Simulation summary

RuCs2Br2F4 in Fmmm by r2SCAN+rVV10 shifted to the HSE06 gap => computed absorption threshold measured from the band-gap energy 1.28 eV, threshold energy for direct absorption of 10 per micrometer 3.42 eV, direct optical absorption coefficient α at λ = 589 nm 0.00 per μm, theoretical maximum power conversion efficiency of a 0.5 μm thick solar cell from direct absorption 1.5 %
LaCaH5 in I41md by r2SCAN shifted to the HSE06 gap => computed absorption threshold measured from the band-gap energy 1.39 eV, threshold energy for direct absorption of 10 per micrometer 3.29 eV, direct optical absorption coefficient α at λ = 589 nm 0.00 per μm, theoretical maximum power conversion efficiency of a 0.5 μm thick solar cell from direct absorption 2.6 %
Zn2HgRb2Se4 in C2/m by r2SCAN+rVV10 shifted to the HSE06 gap => computed absorption threshold measured from the band-gap energy 0.89 eV, threshold energy for direct absorption of 10 per micrometer 3.25 eV, direct optical absorption coefficient α at λ = 589 nm 0.27 per μm, theoretical maximum power conversion efficiency of a 0.5 μm thick solar cell from direct absorption 11.0 %
SrAs4 in P41212 by r2SCAN+rVV10 shifted to the HSE06 gap => computed absorption threshold measured from the band-gap energy 0.29 eV, threshold energy for direct absorption of 10 per micrometer 2.20 eV, direct optical absorption coefficient α at λ = 589 nm 4.9 per μm, theoretical maximum power conversion efficiency of a 0.5 μm thick solar cell from direct absorption 22.8 %